Relaxed structures from a DFT study of these cases:
- (cyclopentadienyl)tris(dimethylamido)hafnium adsorbed on a full inhibitor layer of (dimethylamino)dimethyl(octyl)silane (bound by SiMe2(nOct)(NMe2) → SiC12H28N* + ½ H2; 1.3 per nm²) on bare Cu(111)
- the reaction HfCp(NMe2)3 → C11H22HfN3* + H* (by C-H scission; HfCp(NMe2)3 = (cyclopentadienyl)tris(dimethylamido)hafnium) at a full inhibitor layer of (dimethylamino)dimethyl(octyl)silane (bound by SiMe2(nOct)(NMe2) → SiC12H28N* + ½ H2; 1.3 per nm²) on bare Cu(111)
- the reaction HfCp(NMe2)3 → Hf(C5H5)(NMe2)2* + NMe2* (HfCp(NMe2)3 = (cyclopentadienyl)tris(dimethylamido)hafnium) at a full inhibitor layer of (dimethylamino)dimethyl(octyl)silane (bound by SiMe2(nOct)(NMe2) → SiC12H28N* + ½ H2; 1.3 per nm²) on bare Cu(111)
- the reaction [C12H28NSi]* + HfCp(NMe2)3 → NMe2* + [C12H28NSi]Hf(C5H5)(NMe2)2* (HfCp(NMe2)3 = (cyclopentadienyl)tris(dimethylamido)hafnium) at a full inhibitor layer of (dimethylamino)dimethyl(octyl)silane (bound by SiMe2(nOct)(NMe2) → SiC12H28N* + ½ H2; 1.3 per nm²) on bare Cu(111)
- (cyclopentadienyl)tris(dimethylamido)hafnium adsorbed on a full inhibitor layer of (dimethylamino)dimethyl(octyl)silane (bound by SiMe2(nOct)(NMe2) → SiC12H28N* + ½ H2; 1.3 per nm²), less one molecule per cell, on bare Cu(111)
- the reaction HfCp(NMe2)3 → C11H22HfN3* + H* (by C-H scission; HfCp(NMe2)3 = (cyclopentadienyl)tris(dimethylamido)hafnium) at a full inhibitor layer of (dimethylamino)dimethyl(octyl)silane (bound by SiMe2(nOct)(NMe2) → SiC12H28N* + ½ H2; 1.3 per nm²), less one molecule per cell, on bare Cu(111)

They can include metastable forms and reference structures, such as a clean host or a free molecule. Learned potentials proposed many of the starting structures, and made any amorphous part.

A slab (C35Cu108H79HfN5Si2), relaxed in r2SCAN+rVV10 with the first 54 atoms held:
230
Lattice="13.0813 0 0 -6.5407 11.3288 0 0 0 30" pbc="T T F"
Cu 2.907 0 6
Cu 7.267 0 6
Cu 11.628 0 6
Cu 0.727 1.259 6
Cu 5.087 1.259 6
Cu 9.448 1.259 6
Cu -1.454 2.518 6
Cu 2.907 2.518 6
Cu 7.267 2.518 6
Cu 0.727 3.776 6
Cu 5.087 3.776 6
Cu 9.448 3.776 6
Cu -1.454 5.035 6
Cu 2.907 5.035 6
Cu 7.267 5.035 6
Cu -3.634 6.294 6
Cu 0.727 6.294 6
Cu 5.087 6.294 6
Cu -1.454 7.553 6
Cu 2.907 7.553 6
Cu 7.267 7.553 6
Cu -3.634 8.811 6
Cu 0.727 8.811 6
Cu 5.087 8.811 6
Cu -5.814 10.07 6
Cu -1.453 10.07 6
Cu 2.907 10.07 6
Cu 1.454 0 8.056
Cu 5.814 0 8.056
Cu 10.174 0 8.056
Cu -0.727 1.259 8.056
Cu 3.634 1.259 8.056
Cu 7.994 1.259 8.056
Cu 1.454 2.518 8.056
Cu 5.814 2.518 8.056
Cu 10.174 2.518 8.056
Cu -0.727 3.776 8.056
Cu 3.634 3.776 8.056
Cu 7.994 3.776 8.056
Cu -2.907 5.035 8.056
Cu 1.454 5.035 8.056
Cu 5.814 5.035 8.056
Cu -0.727 6.294 8.056
Cu 3.634 6.294 8.056
Cu 7.994 6.294 8.056
Cu -2.907 7.553 8.056
Cu 1.454 7.553 8.056
Cu 5.814 7.553 8.056
Cu -5.087 8.811 8.056
Cu -0.727 8.811 8.056
Cu 3.634 8.811 8.056
Cu -2.907 10.07 8.056
Cu 1.454 10.07 8.056
Cu 5.814 10.07 8.056
Cu 6.548 1.217 10.118
Cu 10.897 1.246 10.092
Cu 2.174 1.251 10.078
Cu -0.007 2.498 10.086
Cu 4.364 2.525 10.103
Cu 8.717 2.508 10.08
Cu 2.18 3.788 10.135
Cu 6.525 3.772 10.089
Cu 10.893 3.762 10.093
Cu -0.018 5.019 10.079
Cu 4.328 5.027 10.147
Cu 8.697 5.022 10.111
Cu -2.19 6.28 10.082
Cu 2.177 6.261 10.117
Cu 6.524 6.28 10.1
Cu 4.376 7.516 10.111
Cu 8.719 7.536 10.085
Cu 0.003 7.559 10.097
Cu -2.178 8.822 10.134
Cu 2.176 8.804 10.076
Cu 6.54 8.801 10.082
Cu -4.37 10.059 10.088
Cu -0.03 10.062 10.14
Cu 4.335 10.061 10.106
Cu -2.181 11.299 10.127
Cu 2.166 11.316 10.096
Cu 6.535 11.314 10.091
Cu 0.706 1.248 12.13
Cu 5.082 1.259 12.1
Cu 9.465 1.273 12.111
Cu 2.893 2.484 12.1
Cu 7.283 2.48 12.082
Cu 11.611 2.504 12.144
Cu 0.67 3.744 12.105
Cu 9.44 3.769 12.133
Cu -1.479 5.013 12.136
Cu 0.676 6.272 12.091
Cu 9.44 6.285 12.131
Cu -1.475 7.52 12.099
Cu 2.924 7.518 12.062
Cu 7.271 7.565 12.11
Cu -3.674 8.793 12.114
Cu 0.731 8.766 12.125
Cu 5.092 8.801 12.094
Cu 7.254 10.064 12.137
Cu -3.681 11.324 12.11
Cu 5.086 11.321 12.129
Cu 5.088 3.757 12.158
Cu 7.28 5.03 12.15
Cu 5.101 6.252 12.234
Cu 2.921 10.069 12.152
Cu 0.748 11.276 12.222
Cu 2.821 5.019 12.346
Cu -1.514 10.075 12.34
C 1.371 10.015 13.857
C 5.571 5.192 13.955
H 1.254 8.917 14.027
H 5.551 4.095 14.135
H 6.555 5.495 14.345
H 2.379 10.219 14.257
H 6.27 1.692 14.449
H 3.552 8.054 14.386
H 1.776 3.122 14.599
H 7.898 3.614 14.566
N 2.726 5.011 14.604
H -0.923 8.027 14.647
H 6.029 8.142 14.583
H -2.661 8.332 14.607
N -1.473 10.081 14.574
H 8.803 1.361 14.686
H 3.539 3.052 14.708
H 0.628 5.204 14.727
H 4.076 0.614 14.783
H 1.513 6.735 14.786
H -5.853 10.229 14.816
H 4.763 10.285 14.784
H -3.524 10.528 14.795
H -0.323 1.14 15.009
C 2.655 3.604 15.041
C -1.711 8.692 15.015
H 10.286 3.478 15.059
C 1.527 5.695 15.117
Si 4.261 5.787 15.13
H 9.234 5.762 15.087
Si 0.151 10.666 15.093
C -2.556 10.912 15.132
C 6.726 1.192 15.316
C 4.048 7.641 15.277
C 8.156 1.712 15.507
C 8.216 3.231 15.548
C 5.396 8.342 15.463
C 5.3 9.852 15.644
C 6.679 10.492 15.733
C 0.143 0.678 15.892
H 1.185 1.024 15.896
C 9.599 3.783 15.861
C 9.628 5.303 16.007
H 2.578 3.529 16.134
H -2.412 5.642 16.088
H 3.389 7.857 16.13
H -1.756 8.624 16.109
H 6.121 1.46 16.192
H 1.485 5.665 16.217
H -2.54 10.897 16.232
H 7.477 3.594 16.272
H 5.933 7.915 16.321
H 8.584 1.303 16.431
H 8.489 7.791 16.461
H 4.701 10.078 16.535
H -0.599 3.251 16.599
H 7.234 10.037 16.565
H 0.593 8.828 16.747
H 9.973 3.322 16.784
H 4.98 4.125 16.844
C 0.514 9.918 16.776
C 4.656 5.167 16.859
H 11.451 1.026 17.079
H 7.796 5.482 17.133
H 1.464 10.311 17.148
C -0.547 1.176 17.159
H 4.003 1.785 17.208
C 8.84 5.806 17.213
H 5.474 5.755 17.284
C -4.225 7.32 17.382
C -0.27 2.645 17.452
H 0.814 2.792 17.531
H 3.805 5.249 17.542
H -3.191 7.66 17.505
H -0.257 10.192 17.503
H -3.956 11.228 17.869
H -0.217 0.57 18.015
H 9.233 5.333 18.123
C 4.191 1.974 18.277
H 5.178 2.438 18.356
H 7.886 2.803 18.417
H 9.13 0.673 18.45
H 6.991 7.421 18.487
H 3.449 2.721 18.607
C 8.022 7.779 18.57
H -5.096 8.867 18.646
H 11.058 2.981 18.69
C -0.94 3.13 18.73
C 2.811 0.155 18.917
H -0.757 4.192 18.909
N 4.116 0.758 19.061
H 2.015 0.844 19.245
H -2.049 8.952 19.44
C 8.741 0.482 19.463
C 7.651 2.576 19.468
H 8.426 7.389 19.508
H -3.812 10.575 19.51
H -0.57 2.576 19.598
H 0.618 9.06 19.589
H 2.117 10.732 19.586
N 7.474 1.146 19.684
H 6.755 3.134 19.747
H 8.484 2.966 20.074
H 9.511 0.848 20.161
C -1.476 9.315 20.282
Hf 5.654 0.472 20.384
C -0.069 9.377 20.359
H 3.213 2.308 21.11
C -2.005 9.844 21.482
N 5.225 2.036 21.624
C 0.277 9.942 21.612
H -3.052 9.952 21.727
H 4 3.747 21.785
C 3.937 2.65 21.852
H 1.279 10.136 21.966
C -0.92 10.229 22.308
H 7.178 2.03 22.398
H 6.339 3.58 22.541
C 6.204 2.489 22.59
H 3.537 2.415 22.851
H -0.997 10.674 23.289
H 5.912 2.246 23.624

A slab (C35Cu108H79HfN5Si2), relaxed in r2SCAN+rVV10 with the first 54 atoms held:
230
Lattice="13.0813 0 0 -6.5407 11.3288 0 0 0 30" pbc="T T F"
Cu 2.907 0 6
Cu 7.267 0 6
Cu 11.628 0 6
Cu 0.727 1.259 6
Cu 5.087 1.259 6
Cu 9.448 1.259 6
Cu -1.454 2.518 6
Cu 2.907 2.518 6
Cu 7.267 2.518 6
Cu 0.727 3.776 6
Cu 5.087 3.776 6
Cu 9.448 3.776 6
Cu -1.454 5.035 6
Cu 2.907 5.035 6
Cu 7.267 5.035 6
Cu -3.634 6.294 6
Cu 0.727 6.294 6
Cu 5.087 6.294 6
Cu -1.454 7.553 6
Cu 2.907 7.553 6
Cu 7.267 7.553 6
Cu -3.634 8.811 6
Cu 0.727 8.811 6
Cu 5.087 8.811 6
Cu -5.814 10.07 6
Cu -1.453 10.07 6
Cu 2.907 10.07 6
Cu 1.454 0 8.056
Cu 5.814 0 8.056
Cu 10.174 0 8.056
Cu -0.727 1.259 8.056
Cu 3.634 1.259 8.056
Cu 7.994 1.259 8.056
Cu 1.454 2.518 8.056
Cu 5.814 2.518 8.056
Cu 10.174 2.518 8.056
Cu -0.727 3.776 8.056
Cu 3.634 3.776 8.056
Cu 7.994 3.776 8.056
Cu -2.907 5.035 8.056
Cu 1.454 5.035 8.056
Cu 5.814 5.035 8.056
Cu -0.727 6.294 8.056
Cu 3.634 6.294 8.056
Cu 7.994 6.294 8.056
Cu -2.907 7.553 8.056
Cu 1.454 7.553 8.056
Cu 5.814 7.553 8.056
Cu -5.087 8.811 8.056
Cu -0.727 8.811 8.056
Cu 3.634 8.811 8.056
Cu -2.907 10.07 8.056
Cu 1.454 10.07 8.056
Cu 5.814 10.07 8.056
Cu 6.548 1.218 10.118
Cu 10.898 1.248 10.092
Cu 2.175 1.253 10.078
Cu -0.006 2.501 10.087
Cu 4.365 2.526 10.103
Cu 8.718 2.509 10.08
Cu 2.181 3.79 10.137
Cu 6.526 3.774 10.09
Cu 10.894 3.764 10.094
Cu -0.017 5.02 10.079
Cu 4.33 5.029 10.148
Cu 8.697 5.024 10.112
Cu -2.189 6.281 10.081
Cu 2.179 6.263 10.118
Cu 6.525 6.282 10.1
Cu 4.377 7.518 10.113
Cu 8.72 7.538 10.085
Cu 0.004 7.56 10.098
Cu -2.176 8.823 10.135
Cu 2.177 8.806 10.076
Cu 6.54 8.803 10.083
Cu -4.369 10.061 10.088
Cu -0.03 10.064 10.14
Cu 4.335 10.062 10.106
Cu -2.18 11.3 10.127
Cu 2.167 11.318 10.097
Cu 6.535 11.316 10.091
Cu 0.706 1.25 12.131
Cu 5.084 1.26 12.1
Cu 9.466 1.274 12.112
Cu 2.895 2.487 12.102
Cu 7.285 2.481 12.083
Cu 11.613 2.506 12.146
Cu 0.673 3.747 12.108
Cu 9.44 3.77 12.133
Cu -1.477 5.015 12.137
Cu 0.679 6.272 12.093
Cu 9.441 6.286 12.131
Cu -1.474 7.522 12.1
Cu 2.927 7.519 12.064
Cu 7.272 7.568 12.11
Cu -3.672 8.796 12.114
Cu 0.732 8.766 12.125
Cu 5.093 8.803 12.097
Cu 7.255 10.067 12.139
Cu -3.68 11.327 12.111
Cu 5.087 11.322 12.128
Cu 5.089 3.756 12.157
Cu 7.28 5.031 12.156
Cu 5.104 6.254 12.233
Cu 2.921 10.069 12.152
Cu 0.749 11.276 12.223
Cu -1.513 10.078 12.342
Cu 2.826 5.021 12.351
C 1.368 10.008 13.857
C 5.594 5.195 13.954
H 1.249 8.91 14.025
H 5.571 4.098 14.133
H 6.58 5.497 14.341
H 2.378 10.209 14.255
H 3.59 8.072 14.405
H 6.284 1.695 14.465
H 1.791 3.138 14.613
H 7.914 3.623 14.629
N 2.749 5.023 14.613
H 6.062 8.16 14.588
H -2.678 8.351 14.604
N -1.477 10.092 14.579
H 8.809 1.36 14.666
H 3.554 3.062 14.725
H 0.653 5.228 14.741
H -0.942 8.033 14.663
H 4.093 0.635 14.79
H 1.546 6.754 14.788
H -3.524 10.563 14.782
H -5.802 10.217 14.87
H 4.804 10.303 14.856
C -1.729 8.705 15.021
H -0.256 1.132 15.071
H 10.319 3.433 15.084
C 2.671 3.618 15.055
C 1.555 5.717 15.125
H 9.355 5.732 15.12
Si 4.29 5.794 15.133
Si 0.153 10.661 15.097
C -2.555 10.933 15.131
C 6.743 1.186 15.326
C 4.087 7.649 15.29
C 8.179 1.692 15.507
C 5.439 8.341 15.478
C 8.25 3.208 15.592
C 5.349 9.847 15.697
C 6.733 10.479 15.788
C 9.643 3.74 15.894
C 0.204 0.665 15.953
H 1.249 1.007 15.963
H 2.592 3.547 16.148
C 9.696 5.258 16.053
H 3.432 7.86 16.147
H -1.786 8.641 16.114
H 6.147 1.454 16.209
H -2.341 5.572 16.185
H 1.517 5.694 16.226
H -2.551 10.911 16.232
H 7.53 3.554 16.343
H 5.984 7.893 16.32
H 8.62 1.253 16.412
H -4.406 7.799 16.529
H 7.286 10.017 16.619
H 4.763 10.052 16.602
H -0.559 3.235 16.652
H 0.589 8.812 16.737
H 10.019 3.266 16.81
H 5.015 4.13 16.848
C 0.516 9.902 16.774
C 4.688 5.171 16.862
H 11.511 1.006 17.138
H 7.811 5.521 17.07
H 1.47 10.287 17.143
C -0.488 1.163 17.218
H 4.025 1.804 17.244
C 8.866 5.773 17.225
H 5.502 5.763 17.289
C -4.111 7.276 17.447
C -0.223 2.635 17.507
H 3.835 5.252 17.543
H -0.25 10.176 17.506
H 0.861 2.792 17.582
H -3.062 7.541 17.625
H -3.975 11.292 17.942
H -0.156 0.562 18.077
H 9.17 5.249 18.142
C 4.234 2.004 18.307
H 5.237 2.434 18.367
H 7.968 2.713 18.433
H 9.145 0.57 18.474
H 7.065 7.497 18.46
H 3.521 2.779 18.634
C 8.117 7.755 18.613
H 11.106 2.955 18.748
H -4.909 8.838 18.738
C -0.895 3.119 18.785
C 2.8 0.243 18.982
H -0.726 4.185 18.955
N 4.126 0.803 19.11
H 2.031 0.972 19.287
C 8.748 0.38 19.484
C 7.713 2.5 19.483
H 8.435 7.29 19.55
H -2.137 8.977 19.457
H 0.534 9.004 19.564
H 2.096 10.632 19.598
H -3.859 10.687 19.606
N 7.498 1.076 19.704
H -0.513 2.576 19.654
H 6.828 3.083 19.745
H 8.548 2.874 20.098
H 9.525 0.721 20.187
C -1.54 9.313 20.293
C -0.13 9.333 20.349
Hf 5.666 0.453 20.418
H 3.304 2.403 21.147
C -2.033 9.841 21.509
C 0.253 9.87 21.602
N 5.289 2.006 21.685
H -3.072 9.973 21.774
C 4.033 2.686 21.908
H 4.16 3.779 21.871
H 1.266 10.028 21.943
C -0.924 10.181 22.322
H 7.223 1.864 22.497
C 6.274 2.379 22.679
H 6.478 3.46 22.656
H 3.604 2.449 22.895
H -0.971 10.614 23.31
H 5.946 2.133 23.701

A slab (C35Cu108H79HfN5Si2), relaxed in r2SCAN+rVV10 with the first 54 atoms held:
230
Lattice="13.0813 0 0 -6.5407 11.3288 0 0 0 30" pbc="T T F"
Cu 2.907 0 6
Cu 7.267 0 6
Cu 11.628 0 6
Cu 0.727 1.259 6
Cu 5.087 1.259 6
Cu 9.448 1.259 6
Cu -1.454 2.518 6
Cu 2.907 2.518 6
Cu 7.267 2.518 6
Cu 0.727 3.776 6
Cu 5.087 3.776 6
Cu 9.448 3.776 6
Cu -1.454 5.035 6
Cu 2.907 5.035 6
Cu 7.267 5.035 6
Cu -3.634 6.294 6
Cu 0.727 6.294 6
Cu 5.087 6.294 6
Cu -1.454 7.553 6
Cu 2.907 7.553 6
Cu 7.267 7.553 6
Cu -3.634 8.811 6
Cu 0.727 8.811 6
Cu 5.087 8.811 6
Cu -5.814 10.07 6
Cu -1.453 10.07 6
Cu 2.907 10.07 6
Cu 1.454 0 8.056
Cu 5.814 0 8.056
Cu 10.174 0 8.056
Cu -0.727 1.259 8.056
Cu 3.634 1.259 8.056
Cu 7.994 1.259 8.056
Cu 1.454 2.518 8.056
Cu 5.814 2.518 8.056
Cu 10.174 2.518 8.056
Cu -0.727 3.776 8.056
Cu 3.634 3.776 8.056
Cu 7.994 3.776 8.056
Cu -2.907 5.035 8.056
Cu 1.454 5.035 8.056
Cu 5.814 5.035 8.056
Cu -0.727 6.294 8.056
Cu 3.634 6.294 8.056
Cu 7.994 6.294 8.056
Cu -2.907 7.553 8.056
Cu 1.454 7.553 8.056
Cu 5.814 7.553 8.056
Cu -5.087 8.811 8.056
Cu -0.727 8.811 8.056
Cu 3.634 8.811 8.056
Cu -2.907 10.07 8.056
Cu 1.454 10.07 8.056
Cu 5.814 10.07 8.056
Cu 6.552 1.215 10.128
Cu 2.16 1.251 10.083
Cu 10.904 1.251 10.104
Cu -0.005 2.504 10.063
Cu 4.357 2.503 10.067
Cu 8.717 2.504 10.085
Cu 2.178 3.789 10.142
Cu 6.536 3.767 10.079
Cu 10.9 3.759 10.105
Cu -0.011 5.014 10.093
Cu 8.707 5.021 10.099
Cu -2.188 6.282 10.075
Cu 2.184 6.265 10.116
Cu 6.528 6.279 10.101
Cu 4.371 7.525 10.107
Cu 8.703 7.531 10.095
Cu 0.002 7.563 10.102
Cu -2.184 8.818 10.13
Cu 2.167 8.809 10.087
Cu 6.535 8.794 10.093
Cu -4.376 10.058 10.082
Cu 4.337 10.058 10.094
Cu -2.183 11.298 10.124
Cu 2.155 11.319 10.103
Cu 6.534 11.326 10.102
Cu 4.349 5.042 10.152
Cu -0.031 10.064 10.15
Cu 5.08 1.236 12.104
Cu 9.457 1.274 12.118
Cu 2.92 2.475 12.078
Cu 7.274 2.485 12.116
Cu 5.104 3.716 12.075
Cu 0.692 3.758 12.145
Cu 9.44 3.763 12.138
Cu -1.482 5.038 12.131
Cu 7.27 4.994 12.13
Cu 0.701 6.278 12.099
Cu 9.435 6.273 12.123
Cu -1.473 7.517 12.096
Cu 2.911 7.54 12.07
Cu 7.257 7.551 12.148
Cu -3.694 8.778 12.107
Cu 5.079 8.832 12.108
Cu 2.922 10.079 12.13
Cu 7.249 10.065 12.143
Cu -3.689 11.319 12.103
Cu 5.072 11.31 12.136
Cu 0.712 1.249 12.175
Cu 11.625 2.508 12.171
Cu 5.127 6.287 12.237
Cu 0.719 8.783 12.156
Cu 2.906 5.025 12.305
Cu -1.552 10.054 12.32
Cu 0.726 11.274 12.273
H 0.031 2.515 13.118
C 1.144 10.117 13.981
C 5.797 6.255 14.141
H 1.115 9.008 14.092
H 3.212 8.247 14.302
H 2.799 2.893 14.442
H 6.463 5.422 14.379
H 6.338 7.171 14.42
H 2.144 10.383 14.354
N 3.065 4.991 14.525
H 5.781 1.609 14.56
H 11.279 2.702 14.553
H 4.479 3.416 14.631
H -0.956 7.963 14.607
H -2.714 8.103 14.563
N -1.693 9.95 14.644
H 1.029 4.492 14.67
H 1.359 6.223 14.745
H -3.782 10.204 14.74
H 8.258 1.594 14.764
H 9.406 3.692 14.846
H 3.686 0.372 14.868
C 3.45 3.629 14.933
H 6.964 3.705 14.924
H 8.555 5.929 14.924
C -1.806 8.528 15.005
C 1.724 5.242 15.06
H 11.914 0.762 15.203
H 0.582 0.976 15.19
Si 4.266 6.189 15.154
H 4.855 9.571 15.151
Si -0.14 10.643 15.199
C -2.875 10.65 15.164
C -1.223 3.203 15.325
C 3.504 7.888 15.299
C 6.259 1.162 15.444
H -1.331 4.277 15.424
C 7.628 1.818 15.638
C -0.32 1.107 15.802
C 7.539 3.332 15.779
C 8.911 3.989 15.782
C 8.951 5.513 15.86
H -3.08 5.839 15.884
H 2.58 7.846 15.884
C 4.51 8.877 15.928
H 3.36 3.501 16.021
N -0.466 2.53 16.145
H -1.851 8.39 16.095
H 1.727 5.183 16.159
H 8.111 8.099 16.189
H 5.609 1.377 16.304
H 5.415 8.354 16.264
H -2.937 10.58 16.264
H 8.145 1.393 16.511
H 9.5 3.554 16.603
H -0.245 0.504 16.706
H 6.976 3.587 16.685
H -0.386 6.037 16.68
H 3.157 10.332 16.778
C 4.559 5.625 16.936
H 7.139 5.92 16.934
H 0.471 8.87 16.89
C 0.181 9.923 16.916
H 5.14 4.703 16.987
C 8.206 6.13 17.038
C 8.414 7.636 17.137
C 3.963 9.668 17.116
H -3.597 7.842 17.243
H 3.344 1.662 17.295
H 1.685 1.08 17.402
H 0.986 10.474 17.407
H 3.61 5.447 17.451
H 5.099 6.385 17.502
H 4.763 10.318 17.493
H -0.706 10.008 17.553
C -0.388 5.651 17.689
H -2.479 4.925 17.926
H 2.613 8.192 17.924
C 2.496 1.537 17.98
H 8.516 5.656 17.982
Hf 0.165 3.205 18.15
H 6.587 8.126 18.211
C 7.665 8.284 18.294
C 3.459 8.799 18.265
H -5.244 9.364 18.324
H 10.515 2.47 18.372
C -1.498 5.068 18.352
H 1.693 6.033 18.38
H 10.53 0.718 18.511
H 4.245 8.091 18.546
N 2.094 2.811 18.565
C 0.7 5.663 18.59
H 2.789 0.813 18.754
H 4.096 3.434 18.773
C 10.884 1.64 18.984
N -0.749 1.669 19.086
H 2.366 10.406 19.192
H 7.986 7.869 19.254
C 3.172 3.36 19.359
C 3.026 9.586 19.497
H 6.082 10.965 19.581
H 2.925 4.357 19.722
C -1.092 4.717 19.66
C 0.269 5.078 19.804
C -0.245 0.642 19.969
H 10.404 1.715 19.973
H 3.905 10.057 19.954
H 0.835 0.736 20.09
H 1.367 8.367 20.133
H 3.383 2.719 20.226
H 3.244 6.816 20.265
H -1.706 4.24 20.41
C 2.312 8.741 20.547
H 0.875 4.918 20.683
H 12.375 0.708 20.966
C 3.134 7.562 21.06
H 4.151 7.9 21.293
H 2.042 9.38 21.397
H 1.475 6.638 22.108
C 2.516 6.914 22.293
H 3.057 6.016 22.597
H 2.519 7.607 23.138

A slab (C35Cu108H79HfN5Si2), relaxed in r2SCAN+rVV10 with the first 54 atoms held:
230
Lattice="13.0813 0 0 -6.5407 11.3288 0 0 0 30" pbc="T T F"
Cu 2.907 0 6
Cu 7.267 0 6
Cu 11.628 0 6
Cu 0.727 1.259 6
Cu 5.087 1.259 6
Cu 9.448 1.259 6
Cu -1.454 2.518 6
Cu 2.907 2.518 6
Cu 7.267 2.518 6
Cu 0.727 3.776 6
Cu 5.087 3.776 6
Cu 9.448 3.776 6
Cu -1.454 5.035 6
Cu 2.907 5.035 6
Cu 7.267 5.035 6
Cu -3.634 6.294 6
Cu 0.727 6.294 6
Cu 5.087 6.294 6
Cu -1.454 7.553 6
Cu 2.907 7.553 6
Cu 7.267 7.553 6
Cu -3.634 8.811 6
Cu 0.727 8.811 6
Cu 5.087 8.811 6
Cu -5.814 10.07 6
Cu -1.453 10.07 6
Cu 2.907 10.07 6
Cu 1.454 0 8.056
Cu 5.814 0 8.056
Cu 10.174 0 8.056
Cu -0.727 1.259 8.056
Cu 3.634 1.259 8.056
Cu 7.994 1.259 8.056
Cu 1.454 2.518 8.056
Cu 5.814 2.518 8.056
Cu 10.174 2.518 8.056
Cu -0.727 3.776 8.056
Cu 3.634 3.776 8.056
Cu 7.994 3.776 8.056
Cu -2.907 5.035 8.056
Cu 1.454 5.035 8.056
Cu 5.814 5.035 8.056
Cu -0.727 6.294 8.056
Cu 3.634 6.294 8.056
Cu 7.994 6.294 8.056
Cu -2.907 7.553 8.056
Cu 1.454 7.553 8.056
Cu 5.814 7.553 8.056
Cu -5.087 8.811 8.056
Cu -0.727 8.811 8.056
Cu 3.634 8.811 8.056
Cu -2.907 10.07 8.056
Cu 1.454 10.07 8.056
Cu 5.814 10.07 8.056
Cu 13.071 0 10.095
Cu 2.158 1.244 10.082
Cu 6.54 1.249 10.086
Cu 10.898 1.253 10.109
Cu -0.013 2.504 10.06
Cu 4.351 2.503 10.068
Cu 8.716 2.507 10.095
Cu 2.175 3.784 10.138
Cu 6.538 3.769 10.088
Cu 10.894 3.758 10.108
Cu -0.015 5.009 10.09
Cu 8.708 5.027 10.095
Cu -2.174 6.3 10.109
Cu 2.189 6.265 10.113
Cu 6.527 6.274 10.094
Cu 4.37 7.52 10.115
Cu -4.36 7.559 10.136
Cu -0.01 7.552 10.084
Cu -2.204 8.803 10.145
Cu 2.156 8.802 10.102
Cu 6.529 8.794 10.081
Cu -4.36 10.042 10.117
Cu -0.013 10.061 10.102
Cu 4.348 10.054 10.081
Cu -2.169 11.285 10.123
Cu 2.173 11.323 10.087
Cu 4.345 5.039 10.154
Cu 7.284 0.017 12.117
Cu 5.095 1.223 12.103
Cu 9.441 1.256 12.146
Cu 2.92 2.47 12.075
Cu 7.269 2.5 12.144
Cu 0.678 3.734 12.135
Cu 5.099 3.711 12.077
Cu 9.433 3.757 12.15
Cu -1.483 5.026 12.141
Cu 7.269 5.008 12.14
Cu 0.716 6.25 12.063
Cu 9.435 6.266 12.11
Cu 2.888 7.556 12.09
Cu 7.242 7.553 12.101
Cu 5.07 8.826 12.106
Cu 2.893 10.076 12.117
Cu 7.223 10.075 12.101
Cu -3.644 11.326 12.094
Cu 5.056 11.308 12.131
Cu 0.71 1.24 12.168
Cu 11.609 2.498 12.186
Cu 5.109 6.281 12.249
Cu -1.458 7.52 12.158
Cu 0.73 8.805 12.154
Cu -1.429 10.022 12.245
Cu 2.885 5.011 12.304
Cu -3.688 8.829 12.313
H 0.008 2.485 13.12
C -0.837 8.797 13.934
H -0.984 7.702 14.094
C 5.662 6.12 14.175
H 2.691 8.047 14.329
H 0.188 8.982 14.3
H 2.683 2.816 14.439
H 6.261 5.233 14.419
H 4.305 0.621 14.475
N 2.929 4.915 14.518
H 6.241 6.993 14.5
H 4.905 8.985 14.513
H 4.361 3.36 14.564
H 0.902 4.374 14.633
H 8.208 7.276 14.619
N -3.673 9.011 14.644
H 6.754 0.097 14.749
H 1.198 6.112 14.74
H 7.372 9.553 14.719
H -2.239 4.711 14.825
H -3.155 6.964 14.782
H -4.588 10.912 14.769
H 6.176 2.443 14.908
C 3.344 3.559 14.906
C 1.578 5.132 15.039
H 10.657 2.603 15.111
Si 4.101 6.133 15.137
C -3.957 7.638 15.092
Si -2.034 9.543 15.132
C -4.747 9.891 15.121
C 3.275 7.81 15.234
H 2.808 10.438 15.188
H -0.773 2.022 15.266
C 4.672 0.068 15.35
H 8.48 1.878 15.399
C 4.314 8.914 15.44
H 4.432 11.054 15.351
C 6.143 0.418 15.607
C -1.583 4.818 15.689
C 3.743 10.298 15.748
C 6.396 1.899 15.838
C 11.48 2.479 15.819
H 7.695 4.29 15.803
H 3.297 3.426 15.996
H -1.253 5.809 15.979
H 1.56 5.053 16.14
H 2.552 7.786 16.058
H 4.065 0.383 16.21
C 7.836 2.184 16.232
H -4.08 7.581 16.183
H 5.031 8.638 16.229
H -4.815 9.889 16.223
N -1.175 3.774 16.367
H 2.105 1.534 16.53
H -0.026 11.187 16.476
H 11.176 1.813 16.627
H 5.701 2.273 16.602
C 8.099 3.642 16.591
H 9.178 3.834 16.602
C 4.401 5.647 16.933
H -1.796 7.761 16.883
C -1.756 8.85 16.867
H 5.122 4.833 17.008
H 0.433 1.409 17.085
H 8.106 1.55 17.088
H -0.777 9.149 17.249
C 3.512 10.576 17.23
H 9.737 0.29 17.338
H 1.588 9.608 17.284
C 1.471 1.516 17.425
H 3.478 5.312 17.411
H 7.279 6.127 17.447
H 0.347 6.781 17.399
H 4.792 6.495 17.503
H -2.51 9.216 17.574
H 4.469 10.492 17.764
C 7.529 4.057 17.942
C 2.475 9.697 17.925
H 1.709 0.607 17.996
H 3.748 2.755 18.035
H 6.458 3.834 17.991
H 2.863 8.679 18.053
N 1.646 2.713 18.243
C 7.745 5.533 18.241
H 8.82 5.754 18.185
Hf -0.102 3.71 18.3
C 0.22 6.23 18.319
H -1.995 6.199 18.597
H 7.983 3.449 18.735
H 10.177 3.507 18.743
C 2.972 2.759 18.814
H 2.313 5.78 18.904
H 9.798 1.803 18.984
C -1.012 5.931 18.957
C 1.258 5.707 19.116
H 1.6 11.241 19.134
N -1.241 2.305 19.203
C 10.435 2.625 19.339
C 2.057 10.253 19.281
H 3.106 3.654 19.419
H 0.213 9.153 19.415
H 3.153 1.88 19.45
C 7.199 5.955 19.597
H 11.654 0.275 19.74
H 6.125 5.761 19.655
H 7.357 7.019 19.787
H 0.201 0.961 19.911
H 2.95 10.425 19.898
C 12.219 1.174 20.021
C 1.085 9.363 20.044
C -0.728 5.224 20.15
C 0.678 5.076 20.241
H 1.555 8.391 20.232
H 10.153 2.832 20.384
H 7.678 5.395 20.405
H -1.455 4.849 20.854
H 1.21 4.565 21.031
H 12.017 1.363 21.087
H 0.135 10.939 21.188
C 0.633 9.981 21.359
H -0.064 9.332 21.891
H 1.485 10.168 22.018
